Task: estimate the PET-MAD-S 1.6+D3(BJ) (machine-learned potential) result for Al$_6$As$_4$SbP (C222).
Answer: shear modulus (VRH average) 39.03 GPa, Young's modulus (Voigt–Reuss–Hill average) 98.18 GPa, highest phonon frequency at q = 0 for the cell used in the calculation 416.4 cm-1, mixing energy relative to Al$_3$As$_2$Sb and Al$_3$As$_2$P in the I$\bar{4}$m2 structure 7.895 meV/atom, Voigt-Reuss-Hill Poisson ratio ν$_{VRH}$ 0.258 and Vickers hardness (empirical model) 5.893 GPa

Q: What does PBEsol give for Ti$_3$Ta$_2$Si$_3$ (Ama2)?
A: The unit-cell parameter a is 5.134 Å, the lattice parameter b is 7.450 Å and the lattice parameter c is 12.88 Å.

Q: What does LDA give for the (11-20) surface of InBi (P63/mmc) (8.7 Å film) (remark: doubtful: it includes the strain energy of another functional's geometry)?
A: The surface energy σ is 0.52 J m-2.

Q: What does r2SCAN give for Sn2SiC (Pmn21)?
A: The mean atomic volume is 19.0 Å3/atom.